DFT results

## Nb4O5 [P42/nmc]
optB88-vdW//rev-vdW-DF2 results
remark: not checked against measurements; open d shells are described poorly without a U
heat of formation at 298 K from solid niobium and O$_{2}$ gas at 1 bar, with harmonic phonons: -2.400 eV atom⁻¹

## hexagonal MoP (molybdenum monophosphide) [P$\bar{6}$m2]
RPBE//rev-vdW-DF2 results
remark: not checked against measurements
heat of formation at 298 K from solid molybdenum and black phosphorus, with harmonic phonons: -0.655 eV atom⁻¹

## ZnP4 [P41212]
rev-vdW-DF2 results
remark: not checked against measurements
heat of formation at 298 K from solid zinc and black phosphorus, with harmonic phonons: -0.114 eV atom⁻¹

## orthorhombic F$_{3}$OW [P2$_{1}$2$_{1}$2$_{1}$]
RPBE//rev-vdW-DF2 results
remark: not checked against measurements; open d shells are described poorly without a U
harmonic enthalpy of formation at 298 K from solid W, O$_{2}$ gas at 1 bar and F$_{2}$ gas at 1 bar: -2.288 eV atom⁻¹

## RuB2 [Pmmn]
RPBE//rev-vdW-DF2 results
remark: not checked against measurements; has imaginary modes
enthalpy of formation at 298 K (harmonic approximation): -0.300 eV atom⁻¹

## orthorhombic B$_{3}$Nb$_{2}$ [Cmcm]
r²SCAN+rVV10//rev-vdW-DF2 results
remark: not checked against measurements
enthalpy of formation at 298 K (harmonic approximation): -0.845 eV atom⁻¹

## D0a AlCu$_{3}$
optB88-vdW//rev-vdW-DF2 results
enthalpy of formation at 298 K (harmonic approximation): -0.182 eV atom⁻¹

## CsCl-type nickel monoaluminide
optB88-vdW//rev-vdW-DF2 results
enthalpy of formation at 298 K (harmonic approximation): -0.655 eV atom⁻¹

## orthorhombic TiP$_{2}$ (titanium diphosphide) [Pnma]
RPBE//rev-vdW-DF2 results
remark: not checked against measurements
heat of formation at 298 K from solid titanium and black phosphorus, with harmonic phonons: -0.811 eV atom⁻¹

## trigonal HNi$_{2}$ [P$\bar{3}$m1]
r²SCAN+rVV10//rev-vdW-DF2 results
remark: not checked against measurements
heat of formation at 298 K from solid nickel and H$_{2}$ gas at 1 bar, with harmonic phonons: 0.016 eV atom⁻¹

## orthorhombic B$_{4}$Ti$_{3}$ [Immm]
r²SCAN+rVV10//rev-vdW-DF2 results
remark: not checked against measurements
enthalpy of formation at 298 K (harmonic approximation): -1.023 eV atom⁻¹

## Nb6Zn7 [R-3m]
r²SCAN+rVV10//rev-vdW-DF2 results
remark: not checked against measurements
enthalpy of formation at 298 K (harmonic approximation): -0.213 eV atom⁻¹